Ge5Si3 (space group P3m1), -2.4% uniaxial strain along [11-20] / AM05 / calculated band gap E_g: 0.00 eV
K2NaCl3 (space group P-3m1), +2.4% biaxial strain in the (0001) plane / PBE / ε_s: 6.7
tin(IV) oxide (space group Fd-3m) / B3LYP / calculated band gap E_g: 3.16 eV [experiment: SnO2 (phase not stated): band gap = 3.6 eV (bulk, approximate)]
B2 RhAl (space group Pm-3m), at 12 GPa / PBEsol / average DOS within approximately ±0.2 eV of the Fermi level: 0.242 states/eV per atom / average v_F: 6.097 10⁵ m/s